DFT results

When HfTi2VSi4 in Pmm2 (at 8 GPa) is calculated with r²SCAN, the mean atomic volume is 14 A^3/atom.
We ran PET-MAD-S 1.6 (machine-learned potential) on HfTi3N4 in R-3m, #166 (-1% strain applied along the [0001] axis) and found that its mean atomic volume is 10 A^3/atom.